First-principles data

PtMgF₆ (R3̄) by DFT-r2SCAN -> G-modulus 30 GPa, elastic modulus (E) 71 GPa
VTaSi (Pnma) by DFT-r2SCAN -> G-modulus 130 GPa, elastic modulus (E) 326 GPa
Cu₂LiCsSe₃ (P4₂/mmc) by DFT-r2SCAN -> G-modulus 13 GPa, elastic modulus (E) 36 GPa
PtSeS (R3m) by r2SCAN+D4 -> G-modulus 23 GPa, elastic modulus (E) 59 GPa
HfGeSi (Fdd2) by r2SCAN+rVV10 -> G-modulus 104 GPa, elastic modulus (E) 248 GPa
PtCoAgO₄ (Imma) by DFT-r2SCAN -> G-modulus 52 GPa, elastic modulus (E) 141 GPa
CoFeYSi₂ (I4̄m2) by DFT-r2SCAN -> G-modulus 104 GPa, elastic modulus (E) 243 GPa
Ru₅Ta₇ (P3̄m1) by DFT-r2SCAN -> G-modulus 31 GPa, elastic modulus (E) 88 GPa
GaMgLi₂ (P4/nmm) by DFT-r2SCAN -> G-modulus 30 GPa, elastic modulus (E) 70 GPa
Zr₃Se₄ (Cmmm) by DFT-r2SCAN -> G-modulus 41 GPa, elastic modulus (E) 106 GPa
Ti2IrCuGe2 (I-42d) by DFT-r2SCAN -> G-modulus 71 GPa, elastic modulus (E) 185 GPa
GaInAsP (I2₁2₁2₁) by DFT-r2SCAN -> G-modulus 40 GPa, elastic modulus (E) 102 GPa
yttrium sulfide (Fddd) by r2SCAN+rVV10 -> G-modulus 33 GPa, elastic modulus (E) 82 GPa
SnZr₂O₂ (I4/mmm) by DFT-r2SCAN -> G-modulus 45 GPa, elastic modulus (E) 122 GPa
Ta₄TiN₆ (P6₃22) by DFT-r2SCAN -> G-modulus 204 GPa, elastic modulus (E) 498 GPa
sodium orthotantalate (P2/c) by r2SCAN+rVV10 -> G-modulus 55 GPa, elastic modulus (E) 136 GPa